When Al6C3TeS2 in C2 is calculated with PBEsol+D3(BJ) (remark: doubtful: it includes the strain energy of another functional's geometry), the energy of mixing from Al2CS and Al2CTe in the P-4m2 structure is 28.96 meV/atom.